r2SCAN + SOC gives C₁₆H₁₂F₃NO₄ in P-1, no. 2 a spin splitting ΔE_VB of 0.00 meV, a valence-band linear Rashba/Dresselhaus spin-splitting coefficient of 0.00 eV Å, a conduction band spin-splitting energy of 0.00 meV and a linear spin-splitting coefficient of the conduction band of 0.00 eV Å. r2SCAN + SOC predicts that Cs₂ZnTiS₄ in Fddd, no. 70 has a spin splitting ΔE_VB of 0.00 meV, a valence-band linear Rashba/Dresselhaus spin-splitting coefficient of 0.00 eV Å, a conduction band spin-splitting energy of 0.00 meV and a linear spin-splitting coefficient of the conduction band of 0.00 eV Å. r2SCAN + SOC predicts that AgBi5Nb4O18 in Cm has a spin splitting ΔE_VB of 48 meV, a conduction band spin-splitting energy of 110 meV and a linear spin-splitting coefficient of the conduction band of 0.75 eV Å. r2SCAN + SOC gives C₇H₂N₄O₄ in P2₁/c, no. 14 a spin splitting ΔE_VB of 0.00 meV, a valence-band linear Rashba/Dresselhaus spin-splitting coefficient of 0.00 eV Å, a conduction band spin-splitting energy of 0.00 meV and a linear spin-splitting coefficient of the conduction band of 0.00 eV Å. r2SCAN + SOC predicts that AgScI₄ in P2/m, no. 10 has a spin splitting ΔE_VB of 0.00 meV, a valence-band linear Rashba/Dresselhaus spin-splitting coefficient of 0.00 eV Å, a conduction band spin-splitting energy of 0.00 meV and a linear spin-splitting coefficient of the conduction band of 0.00 eV Å. r2SCAN + SOC predicts that Cs₃CuHf₂Te₁₀ in P-1, no. 2 has a spin splitting ΔE_VB of 0.00 meV, a valence-band linear Rashba/Dresselhaus spin-splitting coefficient of 0.00 eV Å, a conduction band spin-splitting energy of 0.00 meV and a linear spin-splitting coefficient of the conduction band of 0.00 eV Å. r2SCAN + SOC predicts that BaTcO₄I in C2/m, no. 12 has a spin splitting ΔE_VB of 0.00 meV, a valence-band linear Rashba/Dresselhaus spin-splitting coefficient of 0.00 eV Å, a conduction band spin-splitting energy of 0.00 meV and a linear spin-splitting coefficient of the conduction band of 0.00 eV Å. r2SCAN + SOC predicts that Li3In2(PO4)3 in R-3 has a spin splitting ΔE_VB of 0.00 meV, a valence-band linear Rashba/Dresselhaus spin-splitting coefficient of 0.00 eV Å, a conduction band spin-splitting energy of 0.00 meV and a linear spin-splitting coefficient of the conduction band of 0.00 eV Å. r2SCAN + SOC gives LuCuO₃ in Pnma, no. 62 a spin splitting ΔE_VB of 0.00 meV, a valence-band linear Rashba/Dresselhaus spin-splitting coefficient of 0.00 eV Å, a conduction band spin-splitting energy of 0.00 meV and a linear spin-splitting coefficient of the conduction band of 0.00 eV Å. r2SCAN + SOC gives Tl₄Sb₂S₅ in Cm, no. 8 a spin splitting ΔE_VB of 2 meV, a conduction band spin-splitting energy of 29 meV and a linear spin-splitting coefficient of the conduction band of 0.49 eV Å. r2SCAN + SOC predicts that KNa4GeAs3 in Pnma has a spin splitting ΔE_VB of 0.00 meV, a valence-band linear Rashba/Dresselhaus spin-splitting coefficient of 0.00 eV Å, a conduction band spin-splitting energy of 0.00 meV and a linear spin-splitting coefficient of the conduction band of 0.00 eV Å. r2SCAN + SOC gives Ca3OTe2 in C2/c a spin splitting ΔE_VB of 0.00 meV, a valence-band linear Rashba/Dresselhaus spin-splitting coefficient of 0.00 eV Å, a conduction band spin-splitting energy of 0.00 meV and a linear spin-splitting coefficient of the conduction band of 0.00 eV Å. r2SCAN + SOC predicts that Sc₂Te₃ in P-31c, no. 163 has a spin splitting ΔE_VB of 0.00 meV, a valence-band linear Rashba/Dresselhaus spin-splitting coefficient of 0.00 eV Å, a conduction band spin-splitting energy of 0.00 meV and a linear spin-splitting coefficient of the conduction band of 0.00 eV Å. r2SCAN + SOC predicts that C32H32N6O2 in P-1 has a spin splitting ΔE_VB of 0.00 meV, a valence-band linear Rashba/Dresselhaus spin-splitting coefficient of 0.00 eV Å, a conduction band spin-splitting energy of 0.00 meV and a linear spin-splitting coefficient of the conduction band of 0.00 eV Å. r2SCAN + SOC predicts that CaP₂S₆ in C2/c, no. 15 has a spin splitting ΔE_VB of 0.00 meV, a valence-band linear Rashba/Dresselhaus spin-splitting coefficient of 0.00 eV Å, a conduction band spin-splitting energy of 0.00 meV and a linear spin-splitting coefficient of the conduction band of 0.00 eV Å. r2SCAN + SOC gives Cs2(SeH)I in P21/m a spin splitting ΔE_VB of 0.00 meV, a valence-band linear Rashba/Dresselhaus spin-splitting coefficient of 0.00 eV Å, a conduction band spin-splitting energy of 0.00 meV and a linear spin-splitting coefficient of the conduction band of 0.00 eV Å. r2SCAN + SOC predicts that NaCu₃O₂ in Ibam, no. 72 has a spin splitting ΔE_VB of 0.00 meV, a valence-band linear Rashba/Dresselhaus spin-splitting coefficient of 0.00 eV Å, a conduction band spin-splitting energy of 0.00 meV and a linear spin-splitting coefficient of the conduction band of 0.00 eV Å. r2SCAN + SOC predicts that orthorhombic GeS₂ has a spin splitting ΔE_VB of 0.00 meV and a conduction band spin-splitting energy of 9 meV. r2SCAN + SOC gives CdGaAlS₄ in I-4, no. 82 a spin splitting ΔE_VB of 0.00 meV and a conduction band spin-splitting energy of 0.00 meV. r2SCAN + SOC predicts that GaAlS₃ in Pnma, no. 62 has a spin splitting ΔE_VB of 0.00 meV, a valence-band linear Rashba/Dresselhaus spin-splitting coefficient of 0.00 eV Å, a conduction band spin-splitting energy of 0.00 meV and a linear spin-splitting coefficient of the conduction band of 0.00 eV Å. r2SCAN + SOC predicts that KRuInH6 in P312 has a spin splitting ΔE_VB of 190 meV and a conduction band spin-splitting energy of 13 meV. r2SCAN + SOC gives C₁₄H₁₇BrN₂ in P2₁, no. 4 a spin splitting ΔE_VB of 0.00 meV and a conduction band spin-splitting energy of 0.00 meV. r2SCAN + SOC predicts that RbGaGeSe₃ in Cmcm, no. 63 has a spin splitting ΔE_VB of 0.00 meV, a valence-band linear Rashba/Dresselhaus spin-splitting coefficient of 0.00 eV Å, a conduction band spin-splitting energy of 0.00 meV and a linear spin-splitting coefficient of the conduction band of 0.00 eV Å. r2SCAN + SOC gives C₁₂H₁₅ClO₃S in C2, no. 5 a spin splitting ΔE_VB of 0.00 meV and a conduction band spin-splitting energy of 0.00 meV. r2SCAN + SOC predicts that Bi2InO4Br in P4/mmm has a spin splitting ΔE_VB of 0.00 meV, a valence-band linear Rashba/Dresselhaus spin-splitting coefficient of 0.00 eV Å, a conduction band spin-splitting energy of 0.00 meV and a linear spin-splitting coefficient of the conduction band of 0.00 eV Å. r2SCAN + SOC gives Ti(NO₃)₄ in P2₁/c, no. 14 a spin splitting ΔE_VB of 0.00 meV, a valence-band linear Rashba/Dresselhaus spin-splitting coefficient of 0.00 eV Å, a conduction band spin-splitting energy of 0.00 meV and a linear spin-splitting coefficient of the conduction band of 0.00 eV Å. r2SCAN + SOC predicts that C₄H₁₂N₂O₁₃Sr₂ in P-1, no. 2 has a spin splitting ΔE_VB of 0.00 meV, a valence-band linear Rashba/Dresselhaus spin-splitting coefficient of 0.00 eV Å, a conduction band spin-splitting energy of 0.00 meV and a linear spin-splitting coefficient of the conduction band of 0.00 eV Å. r2SCAN + SOC gives K₅PaO₅ in C2/m, no. 12 a spin splitting ΔE_VB of 0.00 meV, a valence-band linear Rashba/Dresselhaus spin-splitting coefficient of 0.00 eV Å, a conduction band spin-splitting energy of 0.00 meV and a linear spin-splitting coefficient of the conduction band of 0.00 eV Å. r2SCAN + SOC predicts that TiV₂O₇ in Pa-3, no. 205 has a spin splitting ΔE_VB of 0.00 meV, a valence-band linear Rashba/Dresselhaus spin-splitting coefficient of 0.00 eV Å, a conduction-band spin-orbit splitting Δ_SO of 0.004 eV, a conduction band spin-splitting energy of 0.00 meV and a linear spin-splitting coefficient of the conduction band of 0.00 eV Å. r2SCAN + SOC predicts that C₃H₇NO₂S in P2₁/c, no. 14 has a spin splitting ΔE_VB of 0.00 meV, a valence-band linear Rashba/Dresselhaus spin-splitting coefficient of 0.00 eV Å, a conduction band spin-splitting energy of 0.00 meV and a linear spin-splitting coefficient of the conduction band of 0.00 eV Å. r2SCAN + SOC gives Nb₃Ni₅Sb₅ in C2, no. 5 a spin splitting ΔE_VB of 7 meV, a valence-band linear Rashba/Dresselhaus spin-splitting coefficient of 0.14 eV Å and a conduction band spin-splitting energy of 13 meV. r2SCAN + SOC predicts that C₁₀H₁₇Cl₅ORuS₂ in P-1, no. 2 has a spin splitting ΔE_VB of 0.00 meV, a valence-band linear Rashba/Dresselhaus spin-splitting coefficient of 0.00 eV Å, a conduction band spin-splitting energy of 0.00 meV and a linear spin-splitting coefficient of the conduction band of 0.00 eV Å.